We ran r²SCAN shifted to the HSE06 gap on trigonal La₃NpP₂N₈ in P3̄m1 and found that its calculated absorption edge offset above Eg is 0.61 eV, its direct-transition absorption onset at α = 10 × 10⁴ cm⁻¹ is 3.08 eV, its 589 nm absorption coefficient due to k-conserving transitions is 0.23 per μm and its ideal solar cell efficiency for a 0.5 μm thick absorber with direct absorption only is 12.8 %.

We ran r2SCAN meta-GGA on orthorhombic Hf₆MoZn₅ in Cmmm and found that its perceptual lightness L* is 78, its CIE a* is 0.00, its b* is 1 and its chroma (C*ab) is 1.

We ran HSE06 hybrid DFT on monoclinic Tl₂BaRuF₈ in P2/m and found that its calculated energy gap is 2.6 eV.

We ran r2SCAN meta-GGA on full-Heusler Cu₂MnSn and found that its absorptive part of the interband relative permittivity at 0.5 eV is 23, its absorptive part of the interband relative permittivity at 0.75 eV is 10, its absorptive part of the interband relative permittivity at 1 eV is 7.4, its absorptive part of the interband relative permittivity at 1.25 eV is 8.1, its absorptive part of the interband relative permittivity at 1.5 eV is 15 and its absorptive part of the interband relative permittivity at 2 eV is 25.

When Gd2CI in P63/mmc is calculated with r2SCAN meta-GGA, the absorptive part of the interband relative permittivity at 0.5 eV is 11, the absorptive part of the interband relative permittivity at 0.75 eV is 12, the absorptive part of the interband relative permittivity at 1 eV is 12, the absorptive part of the interband relative permittivity at 1.25 eV is 12, the absorptive part of the interband relative permittivity at 1.5 eV is 6.1 and the absorptive part of the interband relative permittivity at 2 eV is 4.5.

We ran r2SCAN meta-GGA on tetragonal ZrPd₅Al in P4/mmm and found that its mean atomic volume is 16 Å³/atom.

We ran r²SCAN shifted to the HSE06 gap on Ba3Tm4O9 in R32 and found that its ordinary refractive index at 589 nm is 1.96 and its refractive index at 589 nm for light polarized along c is 1.99.

When orthorhombic Y₃Ni₂Ga₉ in Immm is calculated with r2SCAN meta-GGA, the C11 is 193 GPa, the C12 is 57.6 GPa, the C13 is 55.4 GPa, the C22 is 143 GPa, the C23 is 52.0 GPa and the C33 is 188 GPa.

When monoclinic MgIr in C2/m is calculated with r2SCAN meta-GGA, the C44 is 71.4 GPa, the C55 is 70.4 GPa, the C66 is 57.7 GPa, the C15 is 0.6 GPa, the C25 is -10.5 GPa and the C35 is -4.5 GPa.

When orthorhombic Sc₂Zn₂Ga₃ in Cmcm is calculated with r2SCAN meta-GGA, the plasma frequency is 3.13 eV, the Fermi velocity vF (rms) is 4.46 ×10⁵ m/s, the product of resistivity and mean free path is 24.9 ×10⁻¹⁶ Ω m², the minimum plasma frequency is 2.43 eV, the ħω_p (max) is 4.14 eV and the figure of merit ρλ along the optimal transport axis is 15.0 ×10⁻¹⁶ Ω m².

We ran r²SCAN+rVV10 on monoclinic C₃H₉Cl₃GaOP in Cc and found that its C11 is 19.7 GPa, its C12 is 4.0 GPa, its C13 is 10.8 GPa, its C22 is 16.5 GPa, its C23 is 6.5 GPa and its C33 is 14.6 GPa.

When monoclinic Y₄GeTe₂S in P2/m is calculated with r²SCAN+rVV10, the shear modulus is 47.1 GPa, the E-modulus is 116 GPa, the lateral contraction ratio ν is 0.24, the density is 5.70 g/cm^3, the B is 73.6 GPa and the universal anisotropic index is 0.95.

When tetragonal Mo₅B₂P in I4/mcm is calculated with r2SCAN meta-GGA, the E_f is -0.4 eV atom⁻¹.

We ran r2SCAN meta-GGA on ZrGe in Cmcm and found that its Zr 4d orbital occupancy per atom is 3.2, its EF-referenced center of mass of the occupied Zr 4d partial DOS is -2.42 eV, its Ge 4s orbital occupancy per atom is 1.3, its EF-referenced center of mass of the occupied Ge 4s partial DOS is -9.62 eV, its Ge 4p orbital occupancy per atom is 2.9 and its EF-referenced center of mass of the occupied Ge 4p partial DOS is -3.73 eV.

When trigonal Rb₂KAs₂Cl₉ in P321 is calculated with r²SCAN with spin–orbit coupling, the bandgap (r2SCAN, SOC included) is 2.56 eV.

When orthorhombic TeS₂ (tellurium disulfide) in Pbcn is calculated with r²SCAN+rVV10, the mean Bader charge on tellurium atoms is 1.29 e and the mean Bader charge on sulfur atoms is -0.64 e.

When tetragonal V₄Ni₅Rh₄ in I4/m is calculated with r2SCAN meta-GGA, the mean Bader charge on vanadium atoms is 1.19 e, the mean Bader charge on nickel atoms is -0.36 e and the mean Bader charge on rhodium atoms is -0.74 e.

When tetragonal Sr₂MnRh₄Sn₃ in P4̄m2 is calculated with r2SCAN meta-GGA, the average Bader volume of Sr is 18.6 Å3, the average Bader volume of Mn is 15.1 Å3, the average Bader volume of Rh is 24.0 Å3 and the average Bader volume of Sn is 22.3 Å3.

When YRhPt2Si2 in P-3m1 is calculated with r2SCAN meta-GGA, the 400–700 nm absorption cross section per volume of a sphere in water in the small-particle limit is 20 μm²/μm³ and the 700–1350 nm absorption cross section per volume of a sphere in water in the small-particle limit is 4.9 μm²/μm³.

We ran r2SCAN meta-GGA on cubic Li₂AgSn in F4̄3m and found that its perceptual lightness L* is 64, its CIE a* is 58, its b* is 11 and its chroma (C*ab) is 59.

We ran r²SCAN+U on monoclinic SrCr₂F₆ in C2/m and found that its conduction-band effective mass at 9° from [101] is 8.9 mₑ and its conduction-band effective mass at 18° from [101̄] is 33 mₑ.

We ran r2SCAN meta-GGA on trigonal Y₂IrPd₃In₂ in P3m1 and found that its shear modulus is 37.4 GPa, its E-modulus is 101 GPa, its lateral contraction ratio ν is 0.35, its density is 9.52 g/cm^3, its B is 116 GPa and its universal anisotropic index is 0.04.

We ran r2SCAN meta-GGA on hexagonal MgPtZn in P6̄m2 and found that its average Bader volume of Mg is 5.6 Å3, its average Bader volume of Pt is 26.4 Å3 and its average Bader volume of Zn is 15.3 Å3.

We ran r2SCAN meta-GGA on hexagonal Mg₁₄NbSb in P6̄m2 and found that its total magnetic moment per atom is 0.0 μB per atom.